Calculated properties

Within r2SCAN, an O atom (bonded to 2 In, 1 Ga and 1 Zn; to 1 In, 1 Ga and 1 Zn without the defect; 3.74 Å from the defect) at an O vacancy holding two H (charge +2; as one H on metal and a hydroxyl; the missing O was bonded to 3 Zn; nearest metals Zn at 1.8 Å, Zn at 2.2 Å, Zn at 2.5 Å, Zn at 3.2 Å and In at 3.7 Å) in melt-quenched amorphous InGaZnO4 (quench rate 270 K/ps) (remark: such values missed their lab check; a learned potential made the glass) is found to have a ¹⁷O quadrupolar coupling constant C_Q of 1.87 MHz and an EFG asymmetry parameter η of 0.15.